compound & method & calculated band gap [eV] \\
\hline
double perovskite Cs$_2$NaYCl$_6$ & HSE06@PBE & 6.69 \\